Computed values

r²SCAN ΔSCF gives a Zn atom (neighbours O at 1.95, 1.97, 2.01 and 2.03 Å; nearest metal Zn at 3.06 Å) in amorphous In-Zn-O with In:Zn = 1:2 (defect-free, quenched sample 6) (remark: not checked against measurements; a learned potential made the glass) a core-level Zn 2p binding-energy shift (relative to its element's mean in the defect-free film) of -0.01 eV.
PBE0-D3(BJ)//ωB97X-D3(BJ) gives the gas-phase abstraction Pt(MeCp)(CH3)3 + Br → Pt(cyclo[C(CH2)CHCHCHCH])(CH3)3 + HBr (remark: the same calculation in ωB97M-V missed its lab check on activation energies; the saddle lies below the separated products) an activation enthalpy at 298 K (from separated reactants, doublet path) of -14.8 kJ/mol.
LAK with a full core hole on r²SCAN geometries predicts that a random O atom in amorphous InGaZnO4 (cooled at 270 K/ps) (defect-free) (remark: such values missed their lab check; a learned potential made the glass) has an onset of the O K-edge absorption (where the cross-section reaches 0.25 Mb, with 1 eV broadening, calibrated to ZnO's measured peak, mean over 64 sites) of 531.93 eV, an onset of the O K-edge absorption (where the cross-section reaches 0.25 Mb, with 1 eV broadening, calibrated to ZnO's measured peak, lowest of 64 sites) of 530.57 eV, an onset of the O K-edge absorption (where the cross-section reaches 0.25 Mb, with 1 eV broadening, calibrated to ZnO's measured peak, highest of 64 sites) of 532.70 eV, a scatter (1σ) of the onset of the O K-edge absorption (over 64 sites) of 0.46 eV, an onset of the O K-edge absorption (where the cross-section reaches 0.25 Mb, with 1 eV broadening, calibrated to ZnO's measured peak, mean over the 3 sites where it's bonded to 2 Ga and 1 Zn) of 532.40 eV and an onset of the O K-edge absorption (where the cross-section reaches 0.25 Mb, with 1 eV broadening, calibrated to ZnO's measured peak, mean over the 4 sites where it's bonded to 3 Ga) of 532.50 eV.
r²SCAN+rVV10 predicts that wurtzite ZnO with 33.3% Co on the cation sublattice (stress-free, one quasi-random Zn32Co16O48 cell) (remark: not checked against measurements; an electronic state is unsure) has a lattice constant a of 3.226 Å and a lattice constant c of 5.192 Å.
ωB97M-V/C-PCM//B3LYP-D4 predicts that the aqueous Al(OH)2(H2O)-SbH2 + H3PO4 reaction (Al–Sb cleavage, AlSb cluster model) (3 further explicit waters, etchant at 1 mol/L, a path on which the metal first binds the new group) (remark: this method missed its lab check; the metal has fewer neighbors than in many solids, so may react far more easily than its film; the metal may hold too few waters; ωB97M-V's barriers on metals are below measured ones) has a Gibbs energy barrier at 25 °C (largest rise from the reactants or any minimum reached first) of 31.2 kJ/mol and a log10 of the Eyring rate per bond in s⁻¹ (25 °C, 1 mol/L of etchant) of 7.3.
r2SCAN meta-GGA gives La on Hf's site near the interface of monoclinic HfO2(001) on amorphous SiO2 (0.9 Å into the monoclinic HfO2 from interface 2, at a site bonded to 7 O) (remark: one site in one model; involves a charge at which the stack's own anions bond to each other; the same calculation in HSE06 missed its lab check) an effective correlation energy U (charge 0) of 0.24 eV.
r²SCAN ΔSCF predicts that a hydroxyl's O at an O vacancy holding two H (charge +2) in amorphous In-Ga-O with In:Ga = 3:1 (remark: a learned potential made the glass; without the cell's charged background, about 0.2 eV higher per unit of positive charge; some sites include a lasting rearrangement of the glass) has a core-level O 1s binding-energy shift (relative to its element's mean in the defect-free film, mean over 8 sites) of 1.69 eV, a core-level O 1s binding-energy shift (relative to its element's mean in the defect-free film, lowest of 8 sites) of 1.14 eV, a core-level O 1s binding-energy shift (relative to its element's mean in the defect-free film, highest of 8 sites) of 2.41 eV, a core-level O 1s binding-energy shift (relative to its element's mean in the defect-free film, mean over the 4 sites where it's bonded to 2 In and 1 Ga) of 1.78 eV and a core-level O 1s binding-energy shift (relative to its element's mean in the defect-free film, mean over the 3 sites where it's bonded to 3 In) of 1.56 eV.
RPBE-D3//r²SCAN+rVV10 gives SiMe3(NHSiMe3) adsorbed on bare monoclinic HfO2(001) (coverage 0.95 per nm², reacted: split into SiC3H10N (on Hf) and SiC3H9 (on O), 1 Si-N bond opened) (remark: not checked against measurements; the surface is metastable, as it has a lower form; other products may be lower) a reactive adsorption energy from the gas (negative if exothermic) of -2.39 eV.